Within RPBE//r²SCAN+rVV10, the removal of one surface atom as NF3(g) on (100) face of cubic TaN carrying 20.8 adsorbed fluorine atoms per nm², with no adsorbates beforehand (0.77 nm² slab cell) (remark: not checked against measurements; a rebuilt layer, which a real surface needn't reach; an upper bound; r2SCAN+rVV10's magnetism here may be an artefact; the slab may be too thin; the starting surface has a lower form) is found to have an energy required for removal at the least strongly held site found, any ligands being taken from the surface of 13.10 eV.
A surface Hf atom (bonded to 5 O and F, and to Ru of the adsorbate; 3.3 Å below the adsorbate-free surface's top heavy atom) beside intact adsorbed RuCp2 on am-HfO$_{2}$ with a surface F concentration of 6.7 at./nm² (coverage = 0.84/nm2) was studied in HSE06 ΔSCF on r²SCAN+rVV10 geometries (remark: its lab check passed, but had no case like this; one small patch, and a learned potential made the glass; the surface is metastable, as it has a lower form; its calibration, in a metal, may not carry over; less sure for a transition metal in a compound), where its Hf 4f7/2 BE (vs. E$_{vac}$ of the adsorbate-free surface, one-point calibration to experiment) equals 22.63 eV.
Within r²SCAN molecular dynamics, the recoil ejection of N from the surface of β-Si$_{3}$N$_{4}$(0001) with surface densities of 6.0 nm⁻² for NH$_{2}$ and 6.0 nm⁻² for NH (N atom 2.10 Å below the topmost atom, with 3 N-Si bonds to the surface, 13.11 eV recoil along the outward surface normal, 1.50 nm² cell, 0 K, single trajectory) is found to have an ejection angle from the surface normal as the NH clears the surface of 18 °, an E$_{∥}$ of NH as it clears the surface of 0.02 eV, an internal kinetic energy of NH at the moment of escape of 0.66 eV, an instantaneous kinetic energy of the substrate atoms as the NH breaks clear of 1.49 eV and a maximum substrate atom displacement at the moment of NH escape of 1.10 angstrom.
Ge$_\text{As}$ in luzonite Ga$_{3}$AlAs$_{4}$ (P$\bar{4}$3m, cubic) (ordered alloy) was studied in DFT (r2SCAN), where its no. of unpaired electrons for defect charge 0 equals 1, its no. of unpaired electrons for defect charge -1 equals 0.0 and its Ge site-projected magnetic moment inside the PAW augmentation sphere, defect charge 0 equals 0.16 μB.
Within HISS, Bi$_\text{Ge}$–P$_\text{Ge}$ in germanium (total magnetization (μB): 0 for q = +2, 1 for q = +1) (remark: one charge is never the lowest (negative U); the pair isn't bound at some charges; this method missed its lab check) is found to have a charge-state transition level (2+/+) referenced to the VBM of 0.49 eV and a charge-state transition level (2+/+) under the CBM of 0.57 eV.
Within r²SCAN+rVV10 with HSE06 band edges + a hydrogenic model with r²SCAN's band mass, Te$_\text{As}$ in Al$_{2}$SbAs (P$\bar{4}$m2, tetragonal) (ordered alloy) (remark: spin-orbit coupling matters here, and is left out; this method missed its lab check) is found to have a charge-state transition level (+/0) referenced to the VBM of 1.31 eV and a charge-state transition level (+/0) under the CBM of 0.02 eV.
Within r²SCAN+rVV10, the reaction As-As + HCl → As-Cl + H-As of one molecule with one As-As bond in amorphous-phase As$_{2}$Se$_{3}$ (single As–As bond (2.55 Å) chosen for a low TS energy, attacked As with 2 Se and 1 As neighbours, leaving As with 1 Se and 2 As neighbours at angles of 85° and 101° to the bond) (remark: a learned potential made the glass) is found to have a calculated E$_{g}$ (Γ point, unreacted cell without the molecule) of 1.53 eV, a calculated Γ-point band gap of the supercell in the pre-reaction complex of 1.44 eV and a calculated supercell band gap at Γ in the product state of 1.52 eV.
niobium trialuminide (I4/mmm, tetragonal) (D0₂₂ lattice under equibiaxial tension in (100), out-of-plane stress relaxed) was studied in DFT (r2SCAN) (remark: past the first instability in r2SCAN), where its elastic strain energy per atom under a biaxial strain of 10% equals 211.5 meV atom⁻¹, its elastic strain energy per atom under a biaxial strain of 11% equals 247.1 meV atom⁻¹, its elastic strain energy per atom under a biaxial strain of 12% equals 282.9 meV atom⁻¹ and its elastic strain energy per atom under a biaxial strain of 14% equals 329.6 meV atom⁻¹.
Within DFT (r2SCAN), an In atom (bonded to 6 O; 2.61 Å from the defect) at interstitial H (charge +1; as a hydroxyl; nearest metals Ga at 2.4 Å, In at 2.6 Å, In at 2.6 Å, In at 2.7 Å and In at 2.9 Å) in a-InGaO (In:Ga = 1:1) (remark: such values missed their lab check, which had only other elements; a learned potential made the glass) is found to have a ¹¹⁵In nuclear quadrupole coupling constant (C_Q) of 148 MHz and an EFG tensor asymmetry of 0.51.
Within RPBE//r²SCAN+rVV10, the reaction HF(g) → F(surface) + 1/2 H2(g) on Si(111):F (one F atop each top-layer Si atom) at an added F coverage of 5.2 per nm² (1.15 nm² slab cell) (remark: r2SCAN+rVV10 missed its lab check on metals; a rebuilt layer, which a real surface needn't reach) is found to have a mean reaction energy between zero coverage and this coverage of -0.73 eV.
Within ωB97M-V/SMD//B3LYP-D4, the first saddle point on the reaction path for Si–N bond breaking by water with NH$_{3}$ assistance in the water-solvated SiCN model cluster Si(CH$_{2}$SiH$_{3}$)(OH)$_{2}$-NHSiH$_{3}$ (3 further explicit waters, etchant at 1 mol/L, associative path; at this point: Si-O forms and H transfer) is found to have a WBI of the Si–N bond to the leaving group of 0.74, an IAO atomic charge at the Si centre of 1.72 e, an IAO charge on the leaving N of -1.16 e and a Si-O Wiberg bond order (forming bond) of 0.36.
Within rev-vdW-DF2, P adatom overlayer on Al/Ru-terminated RuAl(110) (slab cell with a surface area of 1.01 nm²) (remark: at best metastable in rev-vdW-DF2; a forced packing, past saturation) is found to have a work function at a coverage of 17.8 per nm² of 4.56 eV and a mean net charge per adsorbate from Bader analysis, coverage 17.8 per nm² of -0.17 e.
Within RPBE on rescaled r²SCAN geometries, a freestanding 1.8 nm thick membrane with (10$\bar{1}$0) surface orientation, made of Ni$_{2}$Al$_{3}$ (P$\bar{3}$m1, trigonal) (thickness 16 atomic layers, two Al-terminated surfaces, T = 300 K, I ∥ [0001]) (remark: not checked against measurements) is found to have a G$_{ball}$/W of 8.21 G₀/nm, a specific ballistic conductance G$_{b}$/A of 0.347 ×10¹⁵ S/m², a bulk-normalized ballistic conductance per area of 0.773 and a conductivity normalised by its bulk value at the same constant τ of 0.639.
Within DFT (r2SCAN), an O atom (bonded to 4 Zn at 1.95 to 2.07 Å) in a-GaZnO (Ga:Zn = 1:5) (non-defective cell, melt-quench realization 6) (remark: such values missed their lab check; a learned potential made the glass) is found to have a C_Q (e²qQ/h) of ¹⁷O of -1.68 MHz and an EFG tensor asymmetry of 0.69.
the aqueous etch step in which water, assisted by H$_{3}$PO$_{4}$, cleaves the Si-Si bond of the Si cluster model Si(SiH$_{3}$)$_{3}$-SiH$_{3}$ (3 additional explicit water molecules, 1 M etchant, associative mechanism) was studied in PBE0-D3(BJ)/SMD//B3LYP-D4 (remark: this method missed its lab check), where its Gibbs free energy of activation ΔG‡ at 25 °C for the greatest climb from the reactants or any previously reached minimum equals 164.9 kJ mol⁻¹ and its per-bond log10 TST rate (rate in s⁻¹) for 1 M etchant at T = 25 °C equals -16.1.
Within r²SCAN+rVV10, one H2O molecule in amorphous-phase Nb$_{2}$O$_{5}$ (remark: not checked against measurements; a learned potential made the glass; for the intact gas, which may also react with the glass; in some cells counted from a lower form of the glass) is found to have a solution energy at the most stable site (relative to the free gas, negative if bound, median of 5 cells) of -1.32 eV and a dissolution energy at the most favorable site including zero-point energy (referenced to the free gas, negative for binding, median across 5 cells) of -1.21 eV.